Calculated properties

Compound & System & Method & Remark & Specific resistance added to the clean boundary's [fΩ m²] & Specific resistance [fΩ m²] & Mean electron reflection probability [%] & Landauer conductance per area [×10¹⁵ S/m²] \\
\hline
Ni-site Sn in the Σ5 (310)/[001] symmetric tilt GB of NiAl with the CsCl structure & GB solute coverage = 3.86 atoms nm⁻² & LAK + Landauer transport & the same calculation in r2SCAN missed its lab check on pure metals' clean boundaries; the solute changed the boundary's structure; may not be converged & 0.389 & 0.984 & 49.5 & 0.5035 \\
Ni substituting for Si at the (011) twin boundary in MnP-type NiSi & 3.01 solute atoms per nm² & PBEsol + Landauer transport & the same calculation in r2SCAN missed its lab check on pure metals' clean boundaries; the solute hardly binds there; the solute's site lies off the boundary plane; the solute changed the boundary's structure; may not be converged & 0.77 & 2.55 & 59.2 & 0.2325 \\
manganese at the Σ3 (111) coherent twin boundary with a [11̄0] tilt axis in fcc rhodium & substitutional at Rh site, 3.2 solute atoms/nm² & PBEsol + Landauer transport & the same calculation in r2SCAN missed its lab check on pure metals' clean boundaries; what a magnetic solute adds depends strongly on the functional; may not be converged & 0.104 & 0.182 & 28.6 & 1.570 \\
O at the Σ17 (410)[001] symmetric tilt grain boundary in fcc Cu & interstitial, 1.26 solute atoms/nm² & PBEsol + Landauer transport & the same calculation in r2SCAN missed its lab check on pure metals' clean boundaries; may not be converged & 0.136 & 0.264 & 23.1 & 0.8751 \\
Mn at a (112̄1)[11̄00] STGB in hcp Ru & substitutional at Ru site, 1.19 solute atoms/nm² & r²SCAN + Landauer transport & this method missed its lab check on pure metals' clean boundaries; the functionals differ widely on the added resistance; what a magnetic solute adds depends strongly on the functional; may not be converged & 0.053 & 0.449 & 41.3 & 0.9197 \\
Si-site Ru in the (112)[11̄0] symmetric tilt GB of MoSi₂ (C11b) & GB solute coverage = 1.22 atoms nm⁻² & LAK + Landauer transport & the same calculation in r2SCAN missed its lab check on pure metals' clean boundaries; may not be converged; sensitive to the cell, as the crystal has few channels & 31.7 & 48.0 & 84.8 & 0.01766 \\
P substituting for Al at the Σ3 (112)[1-10] symmetric tilt grain boundary in L12 Al3Sc & 1.22 solute atoms per nm² & r²SCAN + Landauer transport & this method missed its lab check on pure metals' clean boundaries; may not be converged & -0.010 & 1.77 & 49.8 & 0.2820 \\
interstitial B at the Σ3 (112)[1-10] symmetric tilt grain boundary in fluorite CoSi2 & 0.96 solute atoms per nm² & PBEsol + Landauer transport & the same calculation in r2SCAN missed its lab check on pure metals' clean boundaries; may not be converged & 0.11 & 1.72 & 58.4 & 0.3402 \\
Si at the Σ11(113)[11̄0] STGB in bcc Mo & substitutional at Mo site, 3.04 solute atoms/nm² & LAK + Landauer transport & the same calculation in r2SCAN missed its lab check on pure metals' clean boundaries; may not be converged & 0.291 & 1.20 & 58.6 & 0.4876 \\
interstitial N at the Σ9 (221)[1-10] symmetric tilt grain boundary in CsCl-type RuAl & 1.25 solute atoms per nm² & LAK + Landauer transport & the same calculation in r2SCAN missed its lab check on pure metals' clean boundaries; may not be converged & 0.124 & 1.02 & 58.5 & 0.5710 \\
Ru at the symmetric Σ11 (113)[11̄0] tilt GB in face-centered cubic Ir & substitutional at Ir site, 8.16 solute atoms/nm² & LAK + Landauer transport & the same calculation in r2SCAN missed its lab check on pure metals' clean boundaries; the solute hardly binds there; the solute's site lies off the boundary plane; may not be converged & 0.046 & 0.344 & 40.9 & 1.187 \\
Si substituting for Ti at the (011) twin boundary in C54 TiSi₂ & solute coverage 3.53 nm⁻², axes a < b < c & r²SCAN + Landauer transport & this method missed its lab check on pure metals' clean boundaries; may not be converged & 0.822 & 1.65 & 50.2 & 0.3044 \\
B-decorated Σ7(321)/[1̄11] STGB in bcc-W & interstitial, 5.32 solute atoms/nm² & PBEsol + spin-orbit coupling + Landauer transport & the same calculation in r2SCAN missed its lab check on pure metals' clean boundaries; the solute changed the boundary's structure; may not be converged & 0.43 & 1.71 & 57.1 & 0.3332 \\